First-principles data

- HfZrO4 (HZO) (space group Pc, #7), V_O-Y_Zr, O site, CN = 1 Hf + 2 Zr, ⟨d⟩ = 2.11 Å, M = 1 μB (q = 0) and 0 μB (q = -1), metastable geometry for q = -1: HISS + one-dimensional multiphonon theory with HSE06 coupling (remark: the pair isn't bound at some charges; such values missed their lab check badly, and real capture can be far faster) direct non-radiative multiphonon capture cross-section for electrons at 300 K, defect initially in charge state 0 8.4e-16 cm²
- AlN (aluminum nitride), V_Al-Ca_Al, total magnetic moment 2 μB for q = -2 and 1 μB for q = -3, metastable configuration at q = -2: HISS + one-dimensional multiphonon theory with HSE06 coupling (remark: the pair isn't bound at some charges; from an extrapolated curve; other routes probably dominate; such values missed their lab check badly, and real capture can be far faster) direct multiphonon hole capture cross-section at 300 K, charge state -3 5.1e-23 cm²
- monoclinic hafnium oxide, H_i-Ta_Hf, total magnetic moment 1 μB for q = +1 and 0 μB for q = 0, metastable configuration at q = +1: DD-r2SCAN + one-dimensional multiphonon theory with HSE06 coupling (remark: one charge is never the lowest (negative U); a lower electronic state was found; the carrier changes its orbital on the way; one vibration describes it poorly; the host also self-traps holes; such values missed their lab check badly, and real capture can be far faster) direct multiphonon hole capture cross-section at 300 K, charge state 0 2.4e-19 cm²
- β-Ga2O3 (space group C2/m), F on O's site next to a vacancy of Ga, on the Ga site with 4 O neighbours at a mean 1.84 Å and the O site with 3 Ga neighbours at a mean 1.91 Å, net spin 1 μB at charge -1 and 0 μB at charge -2, in a metastable form at charge -2: DD-r2SCAN + one-dimensional multiphonon theory with HSE06 coupling (remark: the host also self-traps holes; from an extrapolated curve; other routes probably dominate; such values missed their lab check badly, and real capture can be far faster) direct multiphonon hole capture cross-section at 300 K, charge state -2 1.7e-20 cm²